Computed values

(0 0 1)//(2̄ 2 1) asymmetric tilt boundary between CsCl-type NiAl grains misoriented by 70.5° about [110] / r²SCAN / excess volume per unit area: 0.26 Å / shortest Al–Al interatomic distance: 2.60 Å / d_min(Al-Ni): 2.35 Å / shortest Ni–Ni interatomic distance: 2.43 Å
asymmetric 43.1° grain boundary (3 -15 5)/(13 -9 3) (Σ37) in fcc Rh / r²SCAN / excess volume per unit area: 0.36 Å / shortest Rh–Rh interatomic distance: 2.34 Å
asymmetric 52.2° grain boundary (5 -11 3)/(-5 -9 7) (Σ31) in bcc W / r²SCAN / excess volume per unit area: 0.26 Å / shortest W–W interatomic distance: 2.50 Å
asymmetric tilt boundary between (1̄ 5 4̄) and (1̄ 2 1̄) planes of two fcc Ir grains rotated by 19.1° about [111] / r²SCAN / excess volume per unit area: 0.37 Å / shortest Ir–Ir interatomic distance: 2.43 Å
θ-CuAl₂ (4̄ 3̄ 5)/(1̄ 0 1) 37° asymmetric GB / r²SCAN (remark: a lower structure may exist) / excess volume per unit area: 0.06 Å / shortest Al–Al interatomic distance: 2.62 Å / d_min(Al-Cu): 2.43 Å / shortest Cu–Cu interatomic distance: 2.30 Å
asymmetric 34.3° tilt grain boundary about [110], (-6 6 5)/(1 -1 -3) in bcc Mo / r²SCAN / excess volume per unit area: 0.28 Å / shortest Mo–Mo interatomic distance: 2.37 Å
(3̄ 0 1)/(5̄ 1̄ 8) asymmetric GB (θ = 50°) of MoSi₂ (C11b) / r²SCAN / excess volume per unit area: 0.39 Å / shortest Si–Si interatomic distance: 2.33 Å / d_min(Si-Mo): 2.41 Å / shortest Mo–Mo interatomic distance: 2.71 Å
asymmetric 93° grain boundary (-1 -1 0)/(4 0 1) in C49 ZrSi2 / r²SCAN / excess volume per unit area: 0.34 Å / shortest Si–Si interatomic distance: 2.26 Å / d_min(Si-Zr): 2.63 Å / shortest Zr–Zr interatomic distance: 3.12 Å
Al-rich antiphase boundary on (1 0 1) with displacement vector 1/2[1 -1 0] in L12 Al3Li / r²SCAN / excess volume per area (against the perfect crystal with as many atoms): 0.00 Å / shortest Li–Li interatomic distance: 3.97 Å / d_min(Li-Al): 2.79 Å / shortest Al–Al interatomic distance: 2.80 Å
30° (1̄ 5̄ 7)/(1 7̄ 5) asymmetric grain boundary in C54-TiSi₂, with a the shortest axis and c the longest / r²SCAN / excess volume per unit area: 0.20 Å / shortest Si–Si interatomic distance: 2.24 Å / d_min(Si-Ti): 2.43 Å / shortest Ti–Ti interatomic distance: 3.06 Å
the asymmetric 48.2° grain boundary (5 -7 1)/(-1 -1 1) (Σ15) in fluorite CoSi2 / r²SCAN / excess volume per unit area: 0.05 Å / shortest Si–Si interatomic distance: 2.31 Å / d_min(Si-Co): 2.17 Å / shortest Co–Co interatomic distance: 2.63 Å
(5̄ 3̄ 2̄)//(1 3̄ 6) asymmetric boundary (81°) in MnP-structured RhSi / r²SCAN / excess volume per unit area: 0.18 Å / shortest Si–Si interatomic distance: 2.41 Å / d_min(Si-Rh): 2.27 Å / shortest Rh–Rh interatomic distance: 2.72 Å
the asymmetric 104° grain boundary (2 -3 5)/(-1 0 -1) in MnP-type NiSi / r²SCAN (remark: may depend on the cell's size) / excess volume per unit area: 0.20 Å / shortest Si–Si interatomic distance: 2.36 Å / d_min(Si-Ni): 2.20 Å / shortest Ni–Ni interatomic distance: 2.42 Å
Ru-rich antiphase domain boundary on (1 1 1), displacement 1/2[1 1̄ 1], in CsCl-type RuAl / r²SCAN / excess volume per area (against the perfect crystal with as many atoms): 0.16 Å / shortest Al–Al interatomic distance: 2.82 Å / d_min(Al-Ru): 2.53 Å / shortest Ru–Ru interatomic distance: 2.61 Å
(5 1 2)//(1 1̄ 1̄0) asymmetric boundary (80°) in Os₂Al₃-structured Ru₂Al₃ / r²SCAN / excess volume per unit area: 0.45 Å / shortest Al–Al interatomic distance: 2.55 Å / d_min(Al-Ru): 2.36 Å / shortest Ru–Ru interatomic distance: 2.49 Å
asymmetric 44.4° grain boundary (1 -11 5)/(-1 -1 1) (Σ21) in L12 Al3Sc / r²SCAN / excess volume per unit area: 0.40 Å / shortest Al–Al interatomic distance: 2.47 Å / d_min(Al-Sc): 2.68 Å / shortest Sc–Sc interatomic distance: 3.13 Å